First-principles data

CH$_2$NH adsorbed on RhSi(011) (MnP type, b < a < c setting) with Si termination by rev-vdW-DF2 -> adsorption zero-point energy difference, adsorbed minus free state 0.08 eV, total net Bader charge summed over the adsorbate atoms -1.16 e, change in work function due to adsorption of one adsorbate per 1.58 nm² -0.32 eV, highest harmonic vibrational frequency of the adsorbate 3381 cm-1
monoclinic ZrO$_2$ (P2$_1$/c, #14), F–H complex ($\mathrm{F_{i}}$–$\mathrm{H_{i}}$), charge -1, spin 1/2, about C1 symmetry, nucleus: Zr with 7 O at 2.08 to 2.27 Å, 3.24 Å from the atom with the most spin by PBEsol on HSE06 geometries (remark: not checked against measurements; this charge is never the stable one) -> ⁹¹Zr nuclear quadrupole coupling constant (NQCC) -16.4 MHz
gas-phase reaction Al(CH3)ClI → Al(CH3)Cl + I by PBE0-D3(BJ) (remark: not checked against measurements) -> reaction enthalpy Δ$_r$H at T = 298 K 337.8 kJ mol⁻¹, entropy change of the reaction at 298 K and 1 bar 120 J/(mol K)
gas-phase dissociative ionization e⁻ + Hf(iPr)Cl3 → HfCl3⁺ + iPr + 2 e⁻ by B2GP-PLYP-D3(BJ)//ωB97X-D3(BJ) (remark: not checked against measurements) -> thermochemical threshold E$_{th}$(0 K) 10.83 eV